Simulation summary

Q: What does vdW-DF3-opt2 give for GeSe2 in P-3m1?
A: The total magnetic moment per atom is 0.0 μB/atom.

Task: estimate the r2SCANh result for Ag2Ga2TeS3 in C2.
Answer: total magnetic moment per atom 0.0 μB/atom

Task: estimate the r2SCAN+rVV10 result for scheelite-type YVO4.
Answer: total magnetic moment per atom 0.0 μB/atom

Task: estimate the r2SCAN+rVV10 result for HfCo3B2 in P6/mmm, hexagonal.
Answer: total magnetic moment per atom 0.0 μB/atom

Q: What does r²SCAN give for ReMnIr6 in P-6m2, hexagonal?
A: The total magnetic moment per atom is 0.0 μB/atom.

Task: estimate the r2SCAN+rVV10 result for CuScTe2 in C2/m, monoclinic.
Answer: total magnetic moment per atom 0.0 μB/atom

Q: What does r2SCAN+rVV10 give for ZnAl4As4Se in R3m, rhombohedral?
A: The total magnetic moment per atom is 0.0 μB/atom.

Q: What does r²SCAN give for YOs2Si2 in I4/mmm, tetragonal?
A: The total magnetic moment per atom is 0.0 μB/atom.

Task: estimate the r2SCAN+rVV10 result for Ba4HfO6 in R-3c, rhombohedral.
Answer: total magnetic moment per atom 0.0 μB/atom

Q: What does r²SCAN give for Ni6CuAl in P4/mmm, tetragonal?
A: The total magnetic moment per atom is 0.4 μB/atom.

Task: estimate the r2SCAN+rVV10 result for NbTeSe in P21/m (remark: the magnetic order is undecided).
Answer: total magnetic moment per atom 0.0 μB/atom

Q: What does r²SCAN give for HgZnGe2As4 in I-4, tetragonal?
A: The total magnetic moment per atom is 0.0 μB/atom.

Task: estimate the r²SCAN result for Ta5Mo2 in C2/m.
Answer: total magnetic moment per atom 0.0 μB/atom

Task: estimate the r²SCAN result for LaSi in Cmcm.
Answer: total magnetic moment per atom 0.0 μB/atom

Task: estimate the r²SCAN result for ReFeSi in P3m1, trigonal.
Answer: total magnetic moment per atom 0.0 μB/atom

Q: What does r2SCANh give for Mg3Hg12RuS16 in I-43m?
A: The total magnetic moment per atom is 0.1 μB/atom.

Q: What does r2SCAN+rVV10 give for K4BaI6 in Cmcm?
A: The total magnetic moment per atom is 0.0 μB/atom.

Q: What does GGA-PBEsol give for Th5AsS4 in Immm, orthorhombic?
A: The total magnetic moment per atom is 0.0 μB/atom.

Task: estimate the r2SCAN+rVV10 result for SnSb2Te3 in P3m1.
Answer: total magnetic moment per atom 0.0 μB/atom

Q: What does r²SCAN give for Zn8Ta15MoN32 in P1, triclinic?
A: The total magnetic moment per atom is 0.0 μB/atom.

Task: estimate the r²SCAN result for Ta5Si3N in P63/mcm.
Answer: total magnetic moment per atom 0.0 μB/atom

Q: What does r²SCAN give for Cd3V2O8 in Pmc2_1, orthorhombic?
A: The total magnetic moment per atom is 0.0 μB/atom.

Q: What does r²SCAN give for Ca3Be2Si4 in C2/m, monoclinic?
A: The total magnetic moment per atom is 0.0 μB/atom.

Task: estimate the r2SCAN+rVV10 result for AgIn3Sb2Te2 in Cmm2, orthorhombic.
Answer: total magnetic moment per atom 0.0 μB/atom

Q: What does r2SCAN+rVV10 give for SnGe7 in P-43m, cubic?
A: The total magnetic moment per atom is 0.0 μB/atom.

Q: What does r²SCAN give for V5CAs3 in P6_3/mcm, hexagonal?
A: The total magnetic moment per atom is 0.0 μB/atom.

Q: What does r²SCAN give for SmNbSi in P4/nmm, tetragonal (remark: 4f moments left out)?
A: The total magnetic moment per atom is 0.2 μB/atom.

Q: What does r2SCANh give for Mg15In8SnP8N32 in P1?
A: The total magnetic moment per atom is 0.0 μB/atom.

Q: What does GGA-PBEsol give for ZrHg3 in Pm-3m, cubic?
A: The total magnetic moment per atom is 0.0 μB/atom.

Q: What does r²SCAN give for NbCu2 in Immm, orthorhombic?
A: The total magnetic moment per atom is 0.0 μB/atom.

Task: estimate the r²SCAN result for Ba3NiO5 in I4/mcm, tetragonal.
Answer: total magnetic moment per atom 0.4 μB/atom

Q: What does r2SCAN+rVV10 give for Ca4NCl5 in C2/m, monoclinic?
A: The total magnetic moment per atom is 0.0 μB/atom.